Computed values

FeCo<sub>4</sub>Pd in P3m1
functional: GGA-PBEsol
remark: without LO-TO splitting
highest zone-center phonon frequency: 290 cm-1